Simulation summary

Formula & Symmetry & Case & Method & Remark & Hole mass (harmonic mean over directions) [m_e] \\
\hline
Ga$_{2}$AlB$_{2}$N$_{5}$ & R3m, No. 160 & at a pressure of 9 GPa & PBEsol & - & 0.742 \\
Li$_{9}$BiSb$_{2}$ & Immm, No. 71 & - & PBEsol & - & 0.252 \\
InBN$_{2}$ & R3m, No. 160 & - & TASK & - & 0.417 \\
InTlF$_{6}$ & R$\bar{3}$, No. 148 & in the unit cell of BiTlF$_{6}$ & HSE06 & doubtful & 1.416 \\
LaLiCdAs$_{2}$ & P3m1, No. 156 & +1.5% (0001) biaxial strain & WC & - & 0.233 \\
MoCl6 & P-31m & at 1 GPa & rev-vdW-DF2 & doubtful & 0.644 \\
K$_{2}$CuC$_{2}$O$_{6}$ & Fdd2, No. 43 & at a pressure of 6 GPa & r2SCAN+D3(BJ) & doubtful: the result may have an error that comes from the set-up or the analysis & 4.491 \\
C$_{9}$H$_{11}$ClN$_{2}$O & P$\bar{1}$, No. 2 & at a pressure of 1 GPa & HSE06+D3 & doubtful & 1.666 \\